Calculated properties

r2SCAN, against HSE06's band edges run on tetragonal AgCuCdGeSe4 (space group I-4), hydrogen at an interstitial site finished: formation energy of H_i⁺ at the VBM = 0.94 eV